Simulation summary

(100)-oriented Ga5As4Sb surface in I-4, 13.6 Å thick film by sX-LDA => computed direct band gap 1.276 eV
CsInBr2 in C2/c, neutral V_In center, supercell size: 32 atoms by MGGAC => computed maximum gap around the Fermi energy 2.204 eV, computed HOMO-LUMO energy gap ΔE_HL 0.000 eV
(001)-oriented TiTaSn surface in I4/mmm, 14.6 Å thick film by DFT (PBEsol) => work function φ 4.07 eV
YClBr2 in C2/m by rVV10 => V/N 33.3 Å³/atom
Ti3Nb13 in Amm2 by DFT (r2SCAN) => electronic density of states near the Fermi level (within about 0.4 eV) 1.442 states/eV per atom
SnAsTe3 in R3m by rVV10 => enthalpy of formation -0.09 eV per atom
Ga5PNAs2Sb in Cm by DFT (PBEsol) => enthalpy of formation -0.20 eV per atom
La4Ga3Sn in Pmm2, Cd substituting for Ga (site 1 of 3), 1 in 12 by hybrid DFT (HSE06) => ΔE_sub 1.02 eV
LaPdHg in P-62m by PET-OMAD-S (machine-learned potential) => V/N 22.9 Å³/atom
Cd2HgSSeTe in C2 by PET-OMat-S (machine-learned potential) => compression modulus 42 GPa
(010)-oriented HfAu5 surface in C2/m, 7.9 Å thick film by DFT (PBEsol) (remark: doubtful) => electronic density of states near the Fermi level (within about 0.2 eV) 0.433 states/eV per atom
CdSiP2 in I-42d by hybrid DFT (HSE06) => computed maximum gap around the Fermi energy 2.007 eV, computed HOMO-LUMO energy gap ΔE_HL 2.007 eV; vs measured: band gap 2.2 eV (chalcopyrite, 298 K)
CuAl2-type iron distannide, Na_Fe center, 1 of 8 replaced by DFT (r2SCAN) (remark: not the ground state) => length of lattice vector a 6.736 Å, lattice parameter c 5.421 Å, average nearest-neighbor distance at the 10-coordinate dopant site 2.985 Å, volume change per atom 6.055 %
Hf2RuRh in P4/mmm by DFT (PBEsol) => enthalpy of formation -0.79 eV per atom
(010)-oriented Sr4Cu2Al3 surface in C2/m, 4.0 Å thick film by hybrid DFT (HSE06) => computed E_gap 0.00 eV
Ta2NbO6 in P4_2/mnm, neutral V_Ta center, supercell size: 36 atoms by HSEsol => electronic density of states near the Fermi level (within about 0.4 eV) 0.173 states/eV per atom